First-principles data

HSE predicts that Zn3Cd5S8 in Pm has a formation energy of -0.80 eV/atom.
HSE predicts that Hf2ZrV3N6 in P-62m (remark: doubtful: it includes the strain energy of another functional's geometry) has a formation energy of -1.23 eV/atom.
GGA-PBEsol gives La2RhPdB2N2 in P-4m2 a formation energy of -1.14 eV/atom.
HSE06+D3(BJ) predicts that GeO (germanium monoxide) in Pmma (remark: doubtful: it includes the strain energy of another functional's geometry) has a formation energy of -1.00 eV/atom. In experiments on GeO (phase not stated), the formation enthalpy is -261.9 kJ/mol (298.15 K, brown form).
rMS-RPBEl gives TaTi2 in Fd-3m a formation energy of 0.22 eV/atom.
DFT-LDA predicts that KTaN2 in Fd-3m has a formation energy of -1.24 eV/atom.
vdW-DF2 predicts that YCu2AlGa in I4mm has a formation energy of -0.38 eV/atom.
HSE predicts that K2CdTiO4 in I-4 (remark: doubtful: it relaxed to a cell whose proportions differ from the given one's by over 8%) has a formation energy of -2.13 eV/atom.
GGA-PBEsol gives Li2KAsI6 in R-3 a formation energy of -1.05 eV/atom.
GGA-PBEsol predicts that In2Au4SbBi in Cccm has a formation energy of -0.07 eV/atom.
SOGGA gives Ta4Pd3Pt in Fmm2 a formation energy of -0.38 eV/atom.
GGA-PBEsol gives PtNi4 in I4/mmm a formation energy of 0.00 eV/atom.
vdW-DF-cx gives RhCo in R-3m (remark: doubtful: it includes the strain energy of another functional's geometry) a formation energy of 0.10 eV/atom.
r²SCAN predicts that Sc3Ag2Hg in P4/mmm has a formation energy of -0.37 eV/atom.
PET-OMat-S (machine-learned potential) gives FeSi5 in I4/mcm a formation energy of 0.03 eV/atom.
MS2 gives Li7Cu in Cmmm (remark: doubtful: it includes the strain energy of another functional's geometry) a formation energy of 0.03 eV/atom.
DFT-LDA gives Pd2NiGa in P4/mmm a formation energy of -0.41 eV/atom.
PET-MAD-S 1.6+D3(BJ) (machine-learned potential) gives C7H5N (benzonitrile) in Pc a formation energy of 0.17 eV/atom.
HSE predicts that RaAg2SiSe4 in I222 has a formation energy of -0.91 eV/atom.
optPBE-vdW gives La2NAs in P4/nmm a formation energy of -1.48 eV/atom.
MACE-MPA-0 (machine-learned potential) gives Ir9Pt in P-6m2 a formation energy of 0.08 eV/atom.
vdW-DF-C09 gives ZnNbF6 in Fm-3m a formation energy of -2.92 eV/atom.
SCAN predicts that Ca6HfS8 in Fm-3m (remark: doubtful: it includes the strain energy of another functional's geometry) has a formation energy of -2.36 eV/atom.
r2SCAN+rVV10 gives NbMo2Se2Te4 in P3m1 a formation energy of -0.52 eV/atom.
GGA-PBEsol gives Co3Ni2GeSi4 in Amm2 a formation energy of -0.39 eV/atom.
MACE-MPA-0 (machine-learned potential) gives PbCd2ZnSe4 in Cm a formation energy of -0.56 eV/atom.
r²SCAN gives Hg3Be2Te5 in R-3m (remark: doubtful: it includes the strain energy of another functional's geometry) a formation energy of 0.05 eV/atom.
r2SCAN+rVV10 predicts that FeNb2S6 in Cm (Cm-ordered, unlike-pair fraction 56%) has a formation energy of -1.00 eV/atom.
MACE-MPA-0 (machine-learned potential) gives AuAlO2 in I-42d a formation energy of -1.68 eV/atom.
HSE predicts that CuInSbSe4 in Imma has a formation energy of -0.35 eV/atom.
PET-OMat-S (machine-learned potential) gives Pd3Pt3Ge8 in P2/m a formation energy of -0.34 eV/atom.
GGA-PBEsol predicts that Hf6CSb in R-3 has a formation energy of -0.39 eV/atom.